DFT results

CuPdSc (I4mm) was studied in PET-MAD-S 1.6 (machine-learned potential) (remark: without LO-TO splitting), where its highest Γ-point phonon frequency equals 240 cm-1.
K2BrI (R-3m) was studied in BEEF-vdW (remark: without LO-TO splitting), where its highest Γ-point phonon frequency equals 130 cm-1.
Within DFT (LDA), alpha-Mg2C3 (-3.6% biaxial strain in the (001) plane) (remark: without LO-TO splitting) is found to have a highest Γ-point phonon frequency of 1819 cm-1.
Within DFT (r2SCAN), FeMg2 (Cmcm) (remark: without LO-TO splitting) is found to have a highest Γ-point phonon frequency of 326 cm-1.
Within DFT (PBEsol), Pt2Mo-type Ni2V (Immm) (+3% uniaxial strain along [001], other dimensions held) (remark: without LO-TO splitting) is found to have a highest Γ-point phonon frequency of 266 cm-1.
Within hybrid DFT (HSE06), Al2GaScN4 (Cmmm) (+1.5% uniaxial strain along [100]) (remark: without LO-TO splitting) is found to have a highest Γ-point phonon frequency of 768 cm-1.
Within hybrid DFT (HSE06), HgW3 (Pm-3n) (on the lattice of Ta3Hg) (remark: without LO-TO splitting) is found to have a highest Γ-point phonon frequency of 146 cm-1.
SrP2O6 (P-31m) was studied in DFT (r2SCAN) (remark: without LO-TO splitting), where its highest Γ-point phonon frequency equals 918 cm-1.
CuLi4NF2 (Immm) was studied in DFT (r2SCAN) (remark: without LO-TO splitting), where its highest Γ-point phonon frequency equals 941 cm-1.
Within DFT (PBEsol), Al3Ni5 (Cmmm) (+2% biaxial strain in the (010) plane) (remark: without LO-TO splitting) is found to have a highest Γ-point phonon frequency of 384 cm-1.
Within PET-MAD-S 1.6 (machine-learned potential), Sc2N (P63mc) (+2.4% biaxial strain in the (11-20) plane) (remark: without LO-TO splitting) is found to have a highest Γ-point phonon frequency of 440 cm-1.
Within r2SCAN+D4, Mg2In3GaO8 (R-3m) (-3.6% biaxial strain in the (11-20) plane) (remark: without LO-TO splitting) is found to have a highest Γ-point phonon frequency of 675 cm-1.
Within DFT (r2SCAN), SnMnSr2O6 (I4/m) (+2.4% biaxial strain in the (001) plane) (remark: without LO-TO splitting) is found to have a highest Γ-point phonon frequency of 771 cm-1.
Within DFT (r2SCAN), SnRhSr (P4/nmm) (remark: without LO-TO splitting) is found to have a highest Γ-point phonon frequency of 187 cm-1.
Within DFT (PBEsol), In2Al3As4Sb (Cm) (remark: without LO-TO splitting) is found to have a highest Γ-point phonon frequency of 345 cm-1.
Within DFT (r2SCAN), ScInS2 (P63/mmc) (-3% biaxial strain in the (0001) plane) (remark: without LO-TO splitting) is found to have a highest Γ-point phonon frequency of 392 cm-1.